DFT results

HfMo<sub>2</sub>(100) (Fd-3m)/ZnAs(100) (Pbca) interface by r²SCAN+rVV10 (remark: this method failed a lab check: work of separation) => ideal work of separation 3.69 J m⁻²
NiAl(110)/C-terminated WC(0001) by r²SCAN+rVV10 => ideal work of separation 5.05 J m⁻², work of adhesion (limited to the metal's work of cohesion) 4.00 J m⁻², Young contact angle θ<sub>Y</sub> 0 °, metal–substrate distance 1.39 Å
Co(0001) on Pt-ended PtCoO2(0001) (delafossite structure) by r²SCAN+rVV10 => ideal work of separation 5.79 J m⁻², work of adhesion (limited to the metal's work of cohesion) 5.10 J m⁻², Young contact angle θ<sub>Y</sub> 0 °, metal–substrate distance 2.17 Å
Ti(10-11) (P6<sub>3</sub>/mmc)/MgO<sub>2</sub>H<sub>2</sub>(0001) (P-3m1) interface by r²SCAN+rVV10 (remark: this method failed a lab check: work of separation) => ideal work of separation 0.69 J m⁻²
RuAl(100) (Pm-3m)/MgAg(100) (Pm-3m) interface by r²SCAN+rVV10 => ideal work of separation 3.39 J m⁻², minimum atom–atom distance between film and substrate 2.61 Å, contact potential difference V<sub>CPD</sub> 1.00 eV
Pm-3m Cu3Au(111) on Pbcn W2C(010) by r²SCAN+rVV10 => ideal work of separation 3.87 J m⁻², minimum atom–atom distance between film and substrate 1.99 Å, contact potential difference V<sub>CPD</sub> 0.23 eV
CoSi<sub>2</sub>(110) (Fm-3m)/Zn<sub>2</sub>V<sub>2</sub>O<sub>7</sub>(021) (C2/m) interface by r²SCAN+rVV10 (remark: this method failed a lab check: work of separation) => ideal work of separation 1.71 J m⁻²
W(110) (Im-3m)/Pt(110) (Fm-3m) interface by r²SCAN+rVV10 => ideal work of separation 5.90 J m⁻², minimum atom–atom distance between film and substrate 2.59 Å, contact potential difference V<sub>CPD</sub> -0.54 eV
Ni(111)/OsO<sub>2</sub>(101) by r²SCAN+rVV10 => ideal work of separation 2.59 J m⁻², work of adhesion (limited to the metal's work of cohesion) 2.59 J m⁻², Young contact angle θ<sub>Y</sub> 87 °, metal–substrate distance 1.52 Å
TeO<sub>3</sub>(01-12) (R-3c)/GeS(001) (Pnma) interface by r²SCAN+rVV10 => ideal work of separation 1.65 J m⁻², minimum atom–atom distance between film and substrate 1.74 Å, dipole potential step across the interface 4.00 eV
Sn(100) on SiO2(0001) (quartz structure) by r²SCAN+rVV10 (remark: this method failed a lab check: a work of adhesion's change between two substrates) => ideal work of separation 0.26 J m⁻², work of adhesion (limited to the metal's work of cohesion) 0.26 J m⁻², Young contact angle θ<sub>Y</sub> 124 ° [experimental value: Sn on SiO2: work of adhesion = 0.198 J/m² (1423 K, liquid metal, in high vacuum, sessile drop)]
ZrGeO<sub>4</sub>(001) (I4<sub>1</sub>/a)/SrIn<sub>2</sub>P<sub>2</sub>(0001) (P6<sub>3</sub>/mmc) interface by r²SCAN+rVV10 => ideal work of separation 0.80 J m⁻², minimum atom–atom distance between film and substrate 2.25 Å, dipole potential step across the interface -0.04 eV
SrO(100) (Fm-3m)/MoTe<sub>2</sub>(0001) (P6<sub>3</sub>/mmc) interface by r²SCAN+rVV10 => ideal work of separation 0.38 J m⁻², minimum atom–atom distance between film and substrate 3.48 Å, dipole potential step across the interface -0.54 eV
Os(0001)/Ta<sub>2</sub>C(0001) by r²SCAN+rVV10 => ideal work of separation 6.37 J m⁻², work of adhesion (limited to the metal's work of cohesion) 6.37 J m⁻², Young contact angle θ<sub>Y</sub> 42 °, metal–substrate distance 2.33 Å
Nb<sub>3</sub>Ge(110) (Pm-3n)/Ba<sub>3</sub>MgNb<sub>2</sub>O<sub>9</sub>(11-20) (P-3m1) interface by r²SCAN+rVV10 (remark: this method failed a lab check: work of separation) => ideal work of separation 1.95 J m⁻²
HfGeO<sub>4</sub>(001) (I4<sub>1</sub>/a)/SrS(100) (Fm-3m) interface by r²SCAN+rVV10 => ideal work of separation 0.48 J m⁻², minimum atom–atom distance between film and substrate 2.31 Å, dipole potential step across the interface 0.74 eV